First-principles data

DFT (PBEsol) run on Sn2GeSi in P-4m2, at 4.5 GPa finished: lowest Γ-point phonon frequency excluding acoustic modes (imaginary reported as negative) = 41.61 cm⁻¹
PET-OMAD-S (machine-learned potential) run on Ta2HfC3 in Immm finished: lowest Γ-point phonon frequency excluding acoustic modes (imaginary reported as negative) = 119.9 cm⁻¹
DFT (PBEsol) run on CoCuAl2 in P4/mmm finished: lowest Γ-point phonon frequency excluding acoustic modes (imaginary reported as negative) = 156.2 cm⁻¹
PET-OMat-S (machine-learned potential) run on GaInAlN3 in Imm2 finished: lowest Γ-point phonon frequency excluding acoustic modes (imaginary reported as negative) = -149.4 cm⁻¹
PET-OMat-S+D3(BJ) (machine-learned potential) run on 1T-SnSe2, +2% equibiaxial strain in (0001), other strain components zero finished: lowest Γ-point phonon frequency excluding acoustic modes (imaginary reported as negative) = 114.8 cm⁻¹
SevenNet-l3i5 (machine-learned potential) run on PbSi3C2Ge2 in Pm (remark: doubtful: it relaxed to a cell whose proportions differ from the given one's by over 8%) finished: lowest Γ-point phonon frequency excluding acoustic modes (imaginary reported as negative) = 62.36 cm⁻¹
MS2 run on LiGaC in P63/mmc finished: lowest Γ-point phonon frequency excluding acoustic modes (imaginary reported as negative) = -118.4 cm⁻¹
MACE-MPA-0 (machine-learned potential) run on CuAlO2 in P4mm finished: lowest Γ-point phonon frequency excluding acoustic modes (imaginary reported as negative) = -262.3 cm⁻¹
MACE-MPA-0 (machine-learned potential) run on YIn2N3 in Immm finished: lowest Γ-point phonon frequency excluding acoustic modes (imaginary reported as negative) = 113.3 cm⁻¹
PET-OMat-S (machine-learned potential) run on BaLa2Zr in P-6m2 finished: lowest Γ-point phonon frequency excluding acoustic modes (imaginary reported as negative) = 24.71 cm⁻¹
PET-OMat-S (machine-learned potential) run on L12 Cu3Ag in Pm-3m finished: lowest Γ-point phonon frequency excluding acoustic modes (imaginary reported as negative) = 119.2 cm⁻¹
PET-OMat-S (machine-learned potential) run on ScBi2BO6 in R3 finished: lowest Γ-point phonon frequency excluding acoustic modes (imaginary reported as negative) = 86.71 cm⁻¹